With r2SCAN+rVV10, we obtain for Bi2InS4Cl (C2/m, no. 12) a highest lattice vibrational frequency of 306 cm⁻¹, a first moment of the normalized phonon density of states of 165 cm⁻¹, a first-moment Debye temperature of 317 K, a largest phonon band gap of 0 cm⁻¹, a ZPVE of 30.7 meV/atom and a constant-volume specific heat (Cv, 298 K) of 0.268 J g⁻¹ K⁻¹. With r2SCAN+rVV10, we obtain for LaSe2 (P2_1/c, no. 14) (at 300 kelvin) a heat-carrier mean free path (median) of 18 nm, a thermal-conductivity-weighted median phonon group velocity of 2.0 km/s and a median lifetime of heat-carrying phonons of 8.5 ps. Calculations on NaMnAs (P4/nmm, no. 129) with r2SCAN yield a 1D u_rms(Na) at 0 K of 0.073 Å, a 1D u_rms(Mn) at 0 K of 0.046 Å and a 1D u_rms(As) at 0 K of 0.043 Å. With r2SCAN and HSE06, we obtain for BiTiRuO6 (P312) an ion-clamped dielectric constant of 7.10, an ionic part of the relative permittivity of 48.3, an index of refraction (n) of 2.67, a birefringence Δn of 0.145, an optical reflectivity at photon energies below Eg of 0.206 and a high-frequency polarizability α∞ of 18.2 Å³ per formula unit. Calculations on p-type conduction in 2H-BaNiO3 with r2SCAN+U+SOC yield a thermopower at 600 K for a doping level of 1e+18 cm⁻³ of 839 uV/K, a thermopower at 600 K for a doping level of 1e+19 cm⁻³ of 641 uV/K, a thermopower at 600 K for a doping level of 1e+20 cm⁻³ of 443 uV/K and a thermopower at 600 K for a doping level of 1e+21 cm⁻³ of 252 uV/K. Calculations on Cs2KCoCl6 (Immm) with r2SCAN+U+rVV10 yield a constant-volume specific heat (Cv, 298 K) of 0.414 J g⁻¹ K⁻¹. With HSE06+SOC, we obtain for p-type conduction in Sr2NCl (R-3m, no. 166) (remark: The holes are so heavy that they may hop rather than move in bands, which the calculation assumes) a thermopower at 300 K for a doping level of 1e+18 cm⁻³ of 856 uV/K, a thermopower at 300 K for a doping level of 1e+19 cm⁻³ of 658 uV/K, a thermopower at 300 K for a doping level of 1e+20 cm⁻³ of 460 uV/K and a thermopower at 300 K for a doping level of 1e+21 cm⁻³ of 270 uV/K. With r2SCAN, we obtain for Ho2Te4O11 (C2/c) (at 600 K) a phononic part of the thermal conductivity for heat flow along the crystallographic a axis of 1.9 W/(m·K), a b-axis lattice thermal conductivity of 1.5 W/(m·K) and a lattice thermal conductivity along the c axis of 1.5 W/(m·K). With r2SCAN+rVV10 and r2SCAN, we obtain for In2S3 (I4_1md, no. 109) a highest thickness-shear piezoelectric coupling K² of 3.5 %, a maximum e31,f of a clamped film of 0.24 C m⁻² and a maximum energy harvesting figure of merit of 0.98 GPa. Calculations on Ca2Ni3Cu (R-3m, no. 166) with r2SCAN yield an electron-phonon coupling strength of 0.25, a Σλ_ν/λ for the three lowest phonon branches (ν = 1–3) of 24 %, a Tc of 0.00 K, a superconducting critical temperature Tc (anisotropic calculation) of 0.00 K, an electronic specific heat coefficient γ including electron-phonon enhancement of 13 mJ/(K² mol of formula units) and a DOS at EF summed over both spin channels of 0.72 per eV per atom. Calculations on p-type conduction in pyrite-type MgF2 with r2SCAN+SOC (remark: The holes are so heavy that they may hop rather than move in bands, which the calculation assumes) yield a thermopower at 900 K for a doping level of 1e+18 cm⁻³ of 932 uV/K, a thermopower at 900 K for a doping level of 1e+19 cm⁻³ of 734 uV/K, a thermopower at 900 K for a doping level of 1e+20 cm⁻³ of 536 uV/K and a thermopower at 900 K for a doping level of 1e+21 cm⁻³ of 337 uV/K. Calculations on CuFeAlO4 (P4_122, no. 91) (at 600 kelvin) with r2SCAN+U yield a phononic part of the thermal conductivity for heat flow along the crystallographic a axis of 2.3 W/(m·K), a b-axis lattice thermal conductivity of 2.3 W/(m·K) and a lattice thermal conductivity along the c axis of 2.4 W/(m·K).